Simulation summary

In3Ni2(0001) (space group P-3m1), 15.7 Å film
functional: LDA
⟨dNN⟩: 2.598 angstrom
height difference between the highest and lowest nuclei in the film: 14.13 angstrom
shortest interatomic distance d_min: 2.581 angstrom